HSEsol+SOC predicts that Pb_Al (4-fold site) in CaAgAl6 (P4/mmm, tetragonal) (1 in 24) has a density of states N(E) averaged over approximately EF ± 0.4 eV of 0.227 states/eV per atom.